Zr<sub>2</sub>TcRu (Fm-3m, No. 225) | isotropic Eliashberg theory in r2SCAN | superconducting temperature by isotropic Eliashberg theory 0.0 K
Ga<sub>4</sub>Se<sub>3</sub>S<sub>2</sub> (C2/m, No. 12) | isotropic Eliashberg theory in r2SCAN | superconducting temperature by isotropic Eliashberg theory 1.9 K